Simulation summary

crystal  system  method  remark  result
an isolated pair of neutral Ti and Rb atoms  lowest electronic state found, head-on collision, by centre-of-mass energy  scalar-relativistic MP2  not checked against measurements; less sure, as one determinant describes the pair poorly  distance of closest approach (at 1 eV) 2.489 Å; distance of closest approach (at 3 eV) 2.036 Å
isolated neutral P–Hg atom pair  collision: head-on, energy: CM frame, electronic state: lowest found  scalar-relativistic r²SCAN  not checked against measurements  distance of closest approach (at 1000 eV) 0.594 Å; distance of closest approach (at 3000 eV) 0.4152 Å
isolated neutral As–Mo atom pair  collision: head-on, energy: CM frame, electronic state: lowest found  scalar-relativistic r²SCAN  not checked against measurements  distance of closest approach (at 1000 eV) 0.621 Å; distance of closest approach (at 3000 eV) 0.4466 Å
an isolated pair of neutral Ta and Bi atoms  lowest electronic state found, head-on collision, by centre-of-mass energy  scalar-relativistic LDA  not checked against measurements; lacks spin-orbit coupling, which matters here  distance of closest approach (at 1 eV) 1.999 Å; distance of closest approach (at 3 eV) 1.934 Å; distance of closest approach (at 10 eV) 1.788 Å; distance of closest approach (at 30 eV) 1.572 Å; distance of closest approach (at 100 eV) 1.291 Å
isolated neutral Cl–Co atom pair  collision: head-on, energy: CM frame, electronic state: lowest found  scalar-relativistic LDA  not checked against measurements  distance of closest approach (at 1 eV) 1.476 Å; distance of closest approach (at 3 eV) 1.422 Å; distance of closest approach (at 10 eV) 1.297 Å; distance of closest approach (at 30 eV) 1.115 Å; distance of closest approach (at 100 eV) 0.876 Å; distance of closest approach (at 300 eV) 0.684 Å
an isolated pair of neutral Ar and Co atoms  lowest electronic state found, head-on collision, by centre-of-mass energy  scalar-relativistic Hartree-Fock  not checked against measurements  distance of closest approach (at 1 eV) 2.477 Å; distance of closest approach (at 3 eV) 1.985 Å; distance of closest approach (at 10 eV) 1.567 Å; distance of closest approach (at 30 eV) 1.242 Å; distance of closest approach (at 100 eV) 0.916 Å; distance of closest approach (at 300 eV) 0.695 Å
isolated neutral Y–I atom pair  collision: head-on, energy: CM frame, electronic state: lowest found  scalar-relativistic PBE0  not checked against measurements  distance of closest approach (at 1000 eV) 0.704 Å; distance of closest approach (at 3000 eV) 0.498 Å
isolated neutral Mn–Pt atom pair  collision: head-on, energy: CM frame, electronic state: lowest found  scalar-relativistic ωB97M-V  not checked against measurements  distance of closest approach (at 300 eV) 0.860 Å; distance of closest approach (at 1000 eV) 0.646 Å; distance of closest approach (at 3000 eV) 0.4674 Å
isolated neutral B–Ta atom pair  collision: head-on, energy: CM frame, electronic state: lowest found  scalar-relativistic PBE0  not checked against measurements; lacks spin-orbit coupling, which matters here  distance of closest approach (at 1 eV) 1.471 Å; distance of closest approach (at 3 eV) 1.396 Å; distance of closest approach (at 10 eV) 1.246 Å; distance of closest approach (at 30 eV) 1.049 Å; distance of closest approach (at 100 eV) 0.817 Å; distance of closest approach (at 300 eV) 0.611 Å
isolated neutral Ga–Rh atom pair  collision: head-on, energy: CM frame, electronic state: lowest found  scalar-relativistic ωB97M-V  not checked against measurements  distance of closest approach (at 1 eV) 1.736 Å; distance of closest approach (at 3 eV) 1.665 Å; distance of closest approach (at 10 eV) 1.520 Å; distance of closest approach (at 30 eV) 1.331 Å; distance of closest approach (at 100 eV) 1.085 Å; distance of closest approach (at 300 eV) 0.847 Å
isolated neutral Ar–Cs atom pair  collision: head-on, energy: CM frame, electronic state: lowest found  scalar-relativistic ωB97M-V  not checked against measurements  distance of closest approach (at 1 eV) 2.645 Å; distance of closest approach (at 3 eV) 2.317 Å; distance of closest approach (at 10 eV) 1.934 Å; distance of closest approach (at 30 eV) 1.567 Å; distance of closest approach (at 100 eV) 1.189 Å; distance of closest approach (at 300 eV) 0.876 Å
isolated neutral Ca–Au atom pair  collision: head-on, energy: CM frame, electronic state: lowest found  scalar-relativistic ωB97M-V  not checked against measurements  distance of closest approach (at 1000 eV) 0.633 Å; distance of closest approach (at 3000 eV) 0.4473 Å